{"compound": "Cl on the Al site at the Σ5 (210)[001] symmetric tilt grain boundary of L1_2 Al3Sc", "system": "0.89 solutes per nm² of boundary", "method": "PBEsol", "remark": "not checked against measurements", "segregation energy relative to the equivalent site in bulk Al3Sc (negative if bound), most stable site [eV]": -1.29}